First-principles data

Within HSE06+D3, C₅FeO₅ [C2/c, monoclinic] (at 6 GPa) is found to have a distance from iron to the furthest atom in its first coordination sphere of 1.779 Å and a volume change of -23.10 %. Within MACE-MPA-0 (machine-learned potential), ZrNb₃CrN₅ [R3m, rhombohedral] is found to have a lowest optical phonon frequency at Γ (imaginary shown as negative) of 78.49 cm⁻¹.